Simulation summary

1. Al(Me-amd)I adsorbed on Al/Co-terminated CoAl(110), Me-amd: N,N'-dimethylacetamidinate: rev-vdW-DF2 (remark: a bond is so stretched that an adsorbate may be little more than its pieces) length of the Al–C bond in the adsorbed state 2.36 Å, carbon–carbon bond length in the adsorbate 1.49 Å
2. Al(N(CH3)2)(Me-amd) adsorbed on Al-terminated RuAl(100), Me-amd: N,N'-dimethylacetamidinate: rev-vdW-DF2 length of the Al–C bond in the adsorbed state 2.21 Å, carbon–carbon bond length in the adsorbate 1.52 Å